Compound & Space group & Theory & Result \\
\hline
Ti6FeRu5 & Immm & r²SCAN & colour CIELAB (L*) 82; colour CIELAB (a*) -1; colour CIELAB (b*) -2; colour CIELAB (C*) 2 \\
Ge2Rh3Sr2 & Pmma, orthorhombic & r²SCAN & width of hyperbolic range 0.00 eV; mean interband ε2 from 800 to 2500 nm 27 \\
CuF4Pd & P2_1/c, monoclinic & r²SCAN & magnetic moment 0.17 μB per atom \\
Nb5Cu4Si4 & I4/m & r²SCAN & reflectance (450 nm) 48 %; reflectance (550 nm) 50 %; reflectance (633 nm) 52 %; reflectance (650 nm) 52 % \\
AcCaO6Pu & P-31c, trigonal & r²SCAN & electron density of states mass 34 m_e; effective density of conduction states at 300 K 5e+21 per cm³; distance to the next conduction band of its spin 0.02 eV; hole mass 2.8 m_e; hole density of states mass 3.2 m_e; effective density of valence states at 300 K 1.4e+20 per cm³ \\
GaRu2Sc & P4/mmm, tetragonal & r²SCAN & volume 15.0 Å³ per atom \\
Cs3RbCd2H8 & P-3m1 & r²SCAN & hole mass (in the ab plane) 3.7 m_e; hole mass (along c) 0.69 m_e \\
Ca2Pd3Au9 & C222 & r²SCAN & electrons per atom (filled shells, Pd 4d) 9.4; band centre from the Fermi level (filled shells, Pd 4d) -2.36 eV; electrons per atom (filled shells, Au 5d) 9.8; band centre from the Fermi level (filled shells, Au 5d) -4.37 eV \\
AtClGa & C2/m, monoclinic & r2SCAN+rVV10 & volume 34.9 Å³ per atom \\
CrF4Mn & P2_1/c, monoclinic & r2SCAN+U & electron density of states mass 0.85 m_e; effective density of conduction states at 300 K 2e+19 per cm³; distance to the next conduction band of its spin 0.36 eV; hole mass 13 m_e; hole density of states mass 15 m_e; effective density of valence states at 300 K 1.5e+21 per cm³ \\
Fe5Ir & Cmmm, orthorhombic & r²SCAN & width of hyperbolic range 0.00 eV; mean interband ε2 from 800 to 2500 nm 46 \\
Pt8SnSr3 & R3m, rhombohedral & r²SCAN & nearest neighbours (Pt–Pt) 2.70 Å; nearest neighbours (Pt–Sn) 2.92 Å; nearest neighbours (Sr–Pt) 3.14 Å \\